Simulation summary

When Cr substituting for Ta in Ta2O5 (Pmmn) (12.5% Cr) is calculated with DFT (PBEsol), the total spin moment per cell is 1 μ_B.
When Cu at the Zn position in CdZnI4 (P-4m2) (substituted fraction x = 1/4) is calculated with HSE06+D3(BJ) (remark: doubtful), the total spin moment per cell is 1 μ_B and the maximum site-projected spin moment is 0.234 μ_B.
We ran r2SCAN+D3(BJ) on the neutral P vacancy (site 5 of 6) in In5Ga3P6As2 (Pm) (calculated in a cell of 32 atoms) (remark: doubtful) and found that its total spin moment per cell is 0.333 μ_B and its maximum site-projected spin moment is 0.037 μ_B.
We ran PBEsol+SOC on Sn at the Nb position in Ba3SrNb2O9 (P-3m1) (substituted fraction x = 1/4) and found that its total spin moment per cell is 0.994 μ_B, its maximum site-projected spin moment is 0.250 μ_B and its maximum magnitude of the site-projected orbital moment is 0.006 μ_B.
When O at the N position (5-fold site) in K2BC3N3 (Fdd2) (substituted fraction x = 1/12) is calculated with DFT (PBEsol), the total spin moment per cell is 1 μ_B and the maximum site-projected spin moment is 0.192 μ_B.
We ran DFT (r2SCAN) on Hf at the Ti position (13-fold site) in Ti4Rh3Co (P4/mmm) (substituted fraction x = 1/16) (remark: doubtful) and found that its total spin moment per cell is 1.988 μ_B.
When Br at the Cl position in Cs2MgMnCl6 (I4/mmm) (substituted fraction x = 1/18) is calculated with r2SCAN+rVV10, the total spin moment per cell is 15 μ_B and the maximum site-projected spin moment is 4.574 μ_B.
When Pb substituting for Tl in Tl2PdHgCl6 (C2/m) (1 in 6) is calculated with DFT (r2SCAN), the total spin moment per cell is 0.998 μ_B and the maximum site-projected spin moment is 0.319 μ_B.
When Cl substituting for F (site 3 of 4) in NaVF4 (P21/c) (1 in 32) is calculated with DFT (PBEsol), the total spin moment per cell is 16 μ_B and the maximum site-projected spin moment is 1.610 μ_B.
We ran TASK on Ag at the Pb position in PbHfO3 (R3c) (substituted fraction x = 1/6) and found that its total spin moment per cell is 1.013 μ_B and its maximum site-projected spin moment is 0.201 μ_B.
When Cu at the Zn position in ZnGeSn2O6 (R3) (substituted fraction x = 1/4) is calculated with DFT (PBEsol), the total spin moment per cell is 1 μ_B and the maximum site-projected spin moment is 0.173 μ_B.
When the neutral O vacancy (site 3 of 5) in Ni2VPO7 (Cm) (calculated in a cell of 33 atoms) is calculated with HLE17, the total spin moment per cell is 11.99 μ_B and the maximum site-projected spin moment is 1.626 μ_B.